| formula | system | theory | remark | result |
|---|---|---|---|---|
| interstitial hydrogen near the interface between amorphous HfO₂ and monolayer MoS₂ | charge-dependent bonding (+1: 1 Hf + 1 O, -1: 2 Hf), 4.3 Å within a-HfO₂ from interface 1 | HSE06+D3(BJ) | one site in one model; one charge is only metastable; this method missed its lab check | transition level above valence band of monolayer MoS2 (+1/0) 4.81 eV; transition level below conduction band of monolayer MoS2 (+1/0) -2.69 eV; transition level above valence band of amorphous HfO2 (+1/0) 5.66 eV; transition level below conduction band of amorphous HfO2 (+1/0) -0.11 eV |
| an O vacancy near the interface of amorphous SiO2 on monolayer MoS2 | 1.8 Å into the amorphous SiO2 from interface 1, at a site bonded to 2 Si | TASK | one site in one model; one charge is only metastable; not converged with the cell's size; the same calculation in HSE06 missed its lab check | transition level above valence band of monolayer MoS2 (+1/0) -1.06 eV |